DFT results

tungsten tetraboride in R-3m, #166
functional: r2SCAN+rVV10
shear modulus G: 220 GPa
E: 533 GPa

Co15IrPt56 in P-31m
functional: r2SCAN
shear modulus G: 97 GPa
E: 258 GPa

HgSnAs2 in P-4m2, #115
functional: r2SCAN+rVV10
shear modulus G: 22 GPa
E: 60 GPa

Sc2Hf8Sn2N9 in P4/mmm
functional: r2SCAN
shear modulus G: 94 GPa
E: 241 GPa

calcium dicarbide in R-3m, #166
functional: r2SCAN+rVV10
shear modulus G: 36 GPa
E: 93 GPa

MoCoSi in P-62m, #189
functional: r2SCAN
shear modulus G: 122 GPa
E: 315 GPa

TiTaC in P-1, #2
functional: PBEsol
shear modulus G: 109 GPa
E: 277 GPa

Hf8Ge4Si6SbTe in Amm2, #38
functional: r2SCAN
shear modulus G: 80 GPa
E: 199 GPa

Ta7B2C6 in P-3m1, #164
functional: r2SCAN
shear modulus G: 222 GPa
E: 546 GPa

HfTi2N3 in C2/c, #15
functional: r2SCAN
shear modulus G: 180 GPa
E: 444 GPa

YHfPd6 in R-3m
functional: r2SCAN
shear modulus G: 77 GPa
E: 201 GPa

LaFeGe2 in P-1, #2
functional: r2SCAN
shear modulus G: 43 GPa
E: 109 GPa

CoAl3 in C2/m, #12
functional: r2SCAN
shear modulus G: 92 GPa
E: 223 GPa

Ti8CN7 in Fm-3m, #225
functional: r2SCAN
shear modulus G: 205 GPa
E: 498 GPa

Mg2InNbN4 in I-42m, #121
functional: r2SCAN+rVV10
shear modulus G: 60 GPa
E: 156 GPa

GaAlO2 in R-3m, #166
functional: r2SCAN
shear modulus G: 134 GPa
E: 320 GPa

TiSn4O6 in P-421c, #114
functional: r2SCAN
shear modulus G: 17 GPa
E: 44 GPa

CeGdSb2 in R-3m
functional: r2SCAN
shear modulus G: 36 GPa
E: 88 GPa

Sc2BO in Cmcm, #63
functional: r2SCAN
shear modulus G: 115 GPa
E: 277 GPa

Zr5InB8Bi in P3m1, #156
functional: r2SCAN+rVV10
shear modulus G: 99 GPa
E: 236 GPa

Pt4Zn11Al in P-42m, #111
functional: r2SCAN
shear modulus G: 59 GPa
E: 157 GPa

CaLa7Bi7TeO32 in P1, #1
functional: r2SCAN
shear modulus G: 49 GPa
E: 129 GPa

Mg6GeO8 in Fm-3m, #225
functional: r2SCAN
shear modulus G: 113 GPa
E: 272 GPa

SrZr2CN2 in P-3m1, #164
functional: r2SCAN
shear modulus G: 132 GPa
E: 319 GPa

ScWC2 in R-3m, #166
functional: r2SCAN
shear modulus G: 196 GPa
E: 474 GPa

BaRhIn in P21/c, #14
functional: r2SCAN+rVV10
shear modulus G: 13 GPa
E: 35 GPa

Tl2Pb2S3 in R-3m, #166
functional: r2SCAN+rVV10
shear modulus G: 20 GPa
E: 50 GPa

Pd4In3Sn in R3, #146
functional: PBEsol
shear modulus G: 46 GPa
E: 124 GPa

TaNbO5 in P-1, #2
functional: r2SCAN+rVV10
shear modulus G: 71 GPa
E: 181 GPa

Sc5Ta2N5 in I4/mmm, #139
functional: r2SCAN
shear modulus G: 126 GPa
E: 312 GPa

Zr2MoBN2 in Cmcm, #63
functional: r2SCAN
shear modulus G: 178 GPa
E: 441 GPa

Ni3(Se2O7)(SeO4)2 in Cmcm
functional: r2SCAN+U+rVV10
shear modulus G: 25 GPa
E: 67 GPa